rev-vdW-DF2 gives Ru(Me-amd)2(CO)2 adsorbed on Ru(10-15) precovered with 10.6 B per nm² (1.69 nm² cell, Me-amd: N,N'-dimethylacetamidinate) (remark: the surface itself rearranges; a bond is so stretched that an adsorbate may be little more than its pieces; the search may have missed a lower arrangement of the layer) a longest C-N bond length in the adsorbate of 1.47 Å, a longest intra-adsorbate C-C bond length of 1.50 Å, a longest C-O bond length in the adsorbate of 1.22 Å and a Ru–C bond distance in the adsorbate of 1.96 Å.